Computed values

Task: estimate the PET-OMat-S (machine-learned potential) result for GaNi3Pt4 [No. 139] (remark: without LO-TO splitting).
Answer: highest-frequency Γ mode without LO–TO splitting 230 cm^-1

Q: What does r2SCAN meta-GGA give for the ZnRu4V3(11-20) surface [No. 166] (4.2 Å film)?
A: The E_surf is 2.55 J/m^2.

Q: What does DFT (PBEsol) give for Ti4CrGa3 [I4/mmm]?
A: The lowest optical phonon frequency at Γ (imaginary shown as negative) is 121.4 cm^-1.

Task: estimate the r2SCAN meta-GGA result for a zinc-on-aluminum substitution in AlAgSSe [No. 24] (1 in 8).
Answer: lattice parameter along the a axis 5.747 Å, unit-cell parameter b 5.930 Å, c lattice constant 10.72 Å, mean distance between the dopant and its 4 nearest neighbours 2.379 Å and change in cell volume per atom 0.027 %

Q: What does HISS give for Mn5Ir [P-62m]?
A: The theoretical band-gap energy is 0.00 eV.

Q: What does HSE06 hybrid DFT give for a neutral cadmium vacancy in CdPb2Te3 [No. 71] (30-atom cell)?
A: The theoretical largest eigenvalue gap in the neighborhood of the Fermi level is 0.297 eV and the theoretical E_LUMO − E_HOMO is 0.000 eV.

Task: estimate the HSE06 hybrid DFT result for VSc2O5 [No. 82].
Answer: theoretical E_LUMO − E_HOMO 0.468 eV and largest local spin magnetic moment μ_spin 1.227 μ_B

Task: estimate the r2SCAN meta-GGA result for the Mo8W2Ta(110) surface [No. 12] (12.4 Å film).
Answer: E_surf 3.41 J/m^2

Task: estimate the PET-MAD-S 1.6 (machine-learned potential) result for the neutral silicon self-interstitial in Al4Zn3Sr2Si [No. 115] (30-atom cell, from the pure elements).
Answer: formation enthalpy 2.78 eV

Task: estimate the HSE06 hybrid DFT result for the AlPdSrBa(11-20) surface [No. 160] (11.0 Å film).
Answer: theoretical band-gap energy 0.00 eV

Task: estimate the r2SCAN meta-GGA result for a germanium-on-phosphorus substitution in Pb3Mg3P2TeO14 [No. 150] (1 in 4).
Answer: total magnetization of the cell 0.997 μ_B and largest local spin magnetic moment μ_spin 0.093 μ_B

Q: What does DD-RSH-CAM give for Te substituting for S (site 1 of 7) in Hf3ZrS7Se [P3m1] (1 in 28)?
A: The theoretical largest eigenvalue gap in the neighborhood of the Fermi level is 1.300 eV and the theoretical E_LUMO − E_HOMO is 1.300 eV.

Task: estimate the r²SCAN+D4 result for CdSiP2 [No. 122].
Answer: average electron effective mass 0.34 m₀

Task: estimate the rigid-ion Morse (force field) result for the ZnSrO2(10-10) surface [No. 152] (16.3 Å film).
Answer: E_surf 1.11 J/m^2

Task: estimate the DFT (PBEsol) result for Sn4Pt3IrMn4 [No. 215].
Answer: energy of mixing ΔE_mix (reference states: MnPtSn and MnIrSn, both in space group F-43m) 1.112 meV/atom, isotropic Poisson ratio (VRH) 0.389, longitudinal acoustic velocity (polycrystalline average) 3.910 km s⁻¹, S-wave velocity of the polycrystalline material 1.665 km s⁻¹ and θ_D^el 210.1 K

Q: What does PET-OMAD-S (machine-learned potential) give for a hafnium-on-titanium substitution (8-fold site) in hexagonal Ti5Si3 (1 in 30)?
A: The ΔE_sub is 0.64 eV.

Q: What does PET-OMAD-S (machine-learned potential) give for Cd5Zn3Hg2S4Se6 [No. 8]?
A: The E_f is -0.53 eV/atom.

Q: What does HSE06 hybrid DFT give for a vanadium-on-silicon substitution (site 1 of 2) in beta-B3Si (1 in 8)?
A: The ΔE_sub is 2.04 eV.

Q: What does HISS give for the AlFe5Mn2(100) surface [No. 139] (7.7 Å film)?
A: The DOS within ~0.2 eV of E_F is 0.200 states/eV per atom, the spin polarization near E_F is 30.06 % and the largest local spin magnetic moment μ_spin is 3.895 μ_B.

Task: estimate the r2SCAN meta-GGA result for Bi2CaO6 [No. 162].
Answer: E_f -1.48 eV/atom

Q: What does DFT-LDA give for the V2TiC2(010) surface [No. 71] (4.0 Å film)?
A: The DOS within ~0.2 eV of E_F is 0.845 states/eV per atom.

Q: What does HSE06 hybrid DFT give for the SnGeSeTe(010) surface [No. 160] (4.2 Å film)?
A: The theoretical band-gap energy is 1.30 eV.

Task: estimate the DFT (PBEsol) result for PdV2 [No. 129].
Answer: lowest optical phonon frequency at Γ (imaginary shown as negative) 87.97 cm^-1

Q: What does r2SCAN meta-GGA give for Pd substituting for Ru (next to 8 Al, 2 Co, 1 Ni and 3 Ru) in Ru3CoNi2Al6 [Amm2] (1 in 6)?
A: The ΔE_sub is -0.33 eV.

Q: What does r2SCAN meta-GGA give for the SnTa2O6(110) surface [No. 12] (3.5 Å film) (remark: doubtful: the cell's symmetry or starting geometry may have kept it from a lower structure)?
A: The electron affinity is 3.87 eV.

Task: estimate the rev-vdW-DF2 result for Br substituting for O (3-fold site) in M-YTaO4 [C2/c] (1 in 16) (remark: doubtful: differences from other cells or methods may come from unequal k-meshes, smearings or other settings).
Answer: largest local spin magnetic moment μ_spin 0.433 μ_B

Task: estimate the DFT (PBEsol) result for the neutral yttrium self-interstitial in Chevrel-phase Mo6YS8 (30-atom cell, from the pure elements).
Answer: formation enthalpy -0.73 eV

Task: estimate the HSE12s+SOC result for the HgLiRbF6(11-20) surface [No. 149] (10.8 Å film).
Answer: ionisation energy 8.96 eV

Task: estimate the r²SCAN+rVV10 result for a molybdenum-on-titanium substitution in ilmenite-type TiZnO3 (1 in 8) (remark: doubtful: the run may have ended in a false, metastable or unconverged electronic or spin state).
Answer: largest local spin magnetic moment μ_spin 1.133 μ_B

Task: estimate the SOGGA result for the CuZr4C2N(11-20) surface [No. 166] (4.9 Å film).
Answer: work function Φ 3.13 eV

Q: What does PET-OMat-S (machine-learned potential) give for Nb5MnGe2 [No. 115]?
A: The S-wave velocity of the polycrystalline material is 2.923 km s⁻¹ and the θ_D^el is 383.4 K.

Task: estimate the HSE06 hybrid DFT result for the (110) surface of V4MnAl [P4/mmm] (8.4 Å film) (remark: doubtful: it includes the strain energy of another functional's geometry).
Answer: E_surf 2.50 J/m^2